We ran LDA on wurtzite AlN co-doped with Ga (12.5% of cation sites) and Y (12.5% of cation sites) (single-domain, fully relaxed Al36Ga6Y6N48 supercell, one special quasi-random structure) (remark: not checked against measurements) and found that its elastic stiffness coefficient c11 (Voigt notation) is 321 GPa, its elastic stiffness coefficient c12 (Voigt notation) is 141 GPa, its elastic stiffness coefficient c13 (Voigt notation) is 124 GPa, its elastic stiffness coefficient c33 (Voigt notation) is 296 GPa and its elastic stiffness coefficient c44 (Voigt notation) is 91 GPa.